DFT results

Formula & Symmetry & Case & Theory & Magnetic moment [μB/atom] \\
\hline
W$_4$Mn & I4/m & (100) surface, 6.9 Å film & HSE06 & 0.69 \\
WFe$_5$Al$_4$ & P4/mmm & - & BEEF-vdW & 0.12 \\